Computed values

HSE06 hybrid DFT gives Bi substituting for As (site 2 of 2) in CaAs2 (P21/m) (1 in 16) a theoretical energy of the lowest unoccupied state relative to the highest occupied state of 0.000 eV.
WC predicts that C_Ge in Ge1 Si1 Sn1 (#119) (25% C) has a theoretical energy of the lowest unoccupied state relative to the highest occupied state of 0.000 eV.